Within DD-RSH-CAM, Mn at the Al position in GaAl3P4 (P-43m) (an ordered alloy) (remark: this charge state isn't settled) is found to have a minimum Mn–P interatomic distance in charge state +1 of 2.45 angstrom, a Mn off-site displacement, q = +1 of 0.02 angstrom, a minimum Mn–P interatomic distance in charge state 0 of 2.46 angstrom, a Mn off-site displacement, q = 0 of 0.00 angstrom, a minimum Mn–P interatomic distance in charge state -1 of 2.48 angstrom and a Mn off-site displacement, q = -1 of 0.00 angstrom.